{"compound": "CdZn4Se4Te", "space_group": "I-4m2", "method": "Stillinger-Weber (force field)", "remark": "without LO-TO splitting", "ω_max(Γ) [cm-1]": 321}
{"compound": "Cd2ZnWO6", "space_group": "P21/c", "method": "PBEsol", "remark": "without LO-TO splitting", "ω_max(Γ) [cm-1]": 783}
{"compound": "Ca3Pd2In3Ge", "space_group": "P-62m", "method": "PBEsol", "remark": "without LO-TO splitting", "ω_max(Γ) [cm-1]": 196}
{"compound": "Nb2Ni", "space_group": "I4/mcm", "method": "MACE-MPA-0 (machine-learned potential)", "remark": "without LO-TO splitting", "ω_max(Γ) [cm-1]": 252}
{"compound": "Ba4Au3", "space_group": "R-3m", "method": "PBEsol", "remark": "without LO-TO splitting", "ω_max(Γ) [cm-1]": 87}
{"compound": "TaV2Mn3", "space_group": "P4/mmm", "method": "MACE-MPA-0 (machine-learned potential)", "remark": "without LO-TO splitting", "ω_max(Γ) [cm-1]": 273}
{"compound": "Mo3RuCo2Si3", "space_group": "P3m1", "method": "PBEsol", "remark": "without LO-TO splitting", "ω_max(Γ) [cm-1]": 349}
{"compound": "TiCu4", "space_group": "I4/m", "method": "PBEsol", "remark": "without LO-TO splitting", "ω_max(Γ) [cm-1]": 278}